Simulation summary

Crystal & Case & Method & Bader charge of the reacting P atom at the transition state [e] & Bader charge of the reacting C atom at the transition state [e] \\
\hline
clean mixed-dimer InP(001)-(2×4) surface & reaction In(CH3)3(g) → In(CH3)2* + CH3* (dissociative adsorption; In(CH3)2 goes to the P atom and CH3 to the In atom) at the two atoms of one dimer (bare In and bare P), surface supercell of 2.77 nm² & r2SCAN+rVV10 & -0.98 & -0.47 \\